Calculated properties

Rb$_3$GePSe$_7$ [P$\bar{1}$, triclinic] was studied in r²SCAN+rVV10, where its nearest-neighbour P–Se distance equals 2.16 angstrom, its nearest-neighbour Ge–Se distance equals 2.27 angstrom, its smallest selenium–selenium separation d$_{min}$ equals 2.35 angstrom and its nearest-neighbour Rb–Se distance equals 3.42 angstrom.

Within r2SCAN, intermetallic Ni$_4$RhAl$_5$ [P4/mmm, tetragonal] is found to have an average Ni Bader charge of -1.84 e, an average Rh Bader charge of -2.21 e and an average Al Bader charge of 1.91 e.

Within r2SCAN, CdInF3 [C2/m] is found to have a non-SOC r2SCAN band gap of 0.97 eV.

Within HSE06, Ce6CdSi2S14 [P3] is found to have a theoretical band gap of 2.69 eV.

Ba2RhPtSn4 [Amm2] was studied in r2SCAN, where its elastic constant C$_{11}$ equals 95.6 GPa, its elastic constant C$_{12}$ equals 65.6 GPa, its elastic constant C$_{13}$ equals 35.0 GPa, its elastic constant C$_{22}$ equals 112 GPa, its elastic constant C$_{23}$ equals 38.1 GPa and its elastic constant C$_{33}$ equals 72.6 GPa.

YSc$_2$S (yttrium scandium sulfide) [R3m, rhombohedral] was studied in r2SCAN, where its resistivity × MFP, worst axis equals 55.5 ×10⁻¹⁶ Ω m² and its spin polarization of the current equals 51 %.

Within r2SCAN, KBeMnS$_3$ (potassium beryllium manganese sulfide) [Cmcm, orthorhombic] is found to have a spacing between the uppermost valence band and the next one of like spin of 0.00 eV.

Within r2SCAN, Y$_2$RuIr$_3$P$_4$ (yttrium ruthenium iridium phosphide) [P$\bar{4}$m2, tetragonal] is found to have an interband ε$_2$ at 3 eV of 14 and an interband ε$_2$ at 5 eV of 9.3.

Within r2SCAN, NaCu$_4$Sb$_2$ (sodium copper antimonide) [R$\bar{3}$m, rhombohedral] is found to have a mean Na Bader volume of 10.4 Å^3, a mean Cu Bader volume of 13.5 Å^3 and a mean Sb Bader volume of 33.8 Å^3.

EuAuIn2 [Cmcm] was studied in r2SCAN, where its d ln M/d ln V equals 0.05 and its bulk modulus B equals 60.1 GPa.

Within r2SCAN, cubic perovskite SrTaO3 [Pm-3m] is found to have a small-sphere absorption in water over the 400–700 nm range of 35 μm²/μm³ and a small-sphere absorption in water over the 700–1350 nm range of 34 μm²/μm³.

K2Fe2SeS3 [P1] was studied in HSE06, where its theoretical band gap equals 2.27 eV.